CCSD(T)//ωB97X-D3(BJ) predicts that the gas-phase ligand-exchange reaction IrF₆ + AlCl₃ → IrClF₅ + AlCl₂F (remark: not checked against measurements; strong spin-orbit coupling is left out) has a reaction enthalpy at 298 K of -66.6 kJ/mol. ωB97M-V//PBE0-D3(BJ) predicts that the gas-phase reaction GaH2(vinyl) → GaH3 + C2H2 (remark: not checked against measurements) has a reaction enthalpy at 298 K of 171.5 kJ/mol, a Gibbs energy of reaction at 298 K and 1 bar of 135 kJ/mol, a Gibbs energy of reaction at 500 K and 1 bar of 111 kJ/mol and a Gibbs energy of reaction at 700 K and 1 bar of 86 kJ/mol.